Computed values

La3Rh2Cu2Ge4 (space group Immm) | r²SCAN | enthalpy of formation: -0.84 eV per atom